First-principles data

[r²SCAN] Si4 Ta1 V1 in Cm, No. 8: computed band gap E_g = 0.00 eV
[HSE06] Cs1 H2 N1 in Cm, No. 8, (100) biaxial strain, ε_∥ = +2%, ε_⊥ = 0: computed band gap E_g = 3.02 eV
[HISS] In2 S3 Se1 Zn1 in Cm, No. 8: computed band gap E_g = 2.68 eV
[PBEsol] Ag1 Al2 Ba1 in R3̄m, No. 166: computed band gap E_g = 0.00 eV
[r²SCAN] Cd1 Ir4 Si2 Sr4 Tl1 in I4mm, No. 107: computed band gap E_g = 0.00 eV
[LDA] SrNiAuCd in R3m, on the lattice of SrNiAuZn: computed band gap E_g = 0.00 eV
[HSE06] Al3 As1 In2 Sb4 in R3m, No. 160: computed band gap E_g = 0.42 eV
[rVV10] Sn2PtSe6 in P-31m, +1.5% biaxial strain in the (0001) plane, other dimensions held: computed band gap E_g = 0.17 eV
[HSE06] In4HgSeTe2 in P2/m, at 2 GPa: computed band gap E_g = 0.00 eV
[optB86b-vdW] Al3 La1 in Pm3̄m, No. 221: computed band gap E_g = 0.00 eV
[HSE06] Ba1 I1 Lu1 O6 in P312, No. 149, biaxial ε_∥ = +3%, (0001) plane: computed band gap E_g = 3.97 eV
[vdW-DF2] Ga4 N1 P2 Sb1 in P3m1, No. 156: computed band gap E_g = 0.00 eV